{"compound": "β-Si3N4(0001) slab carrying 6.0 NH2 and 6.0 NH per square nanometer", "system": "one impact of a neutral 50 eV Ar atom, incident along the normal, on a line that passes 1.55 Å from H 0.1 Å above the top and 0.40 Å from H 0.8 Å below the top, slab at 0 K", "method": "r2SCAN molecular dynamics", "remark": "one trajectory, not a mean", "highest recoil energy among the slab's hydrogen atoms [eV]": 4.17}